Simulation summary

an O vacancy with added H near the interface of amorphous Al2O3 on bixbyite In2O3(001), 4.7 Å into the bixbyite In2O3 from interface 1
functional: HISS
remark: one site in one model; a metastable level in HSE06; the passivant doesn't stay bonded at the defect; the same calculation in HSE06 missed its lab check
+2/+1 thermodynamic transition level with respect to the VBM of bixbyite In2O3: 1.88 eV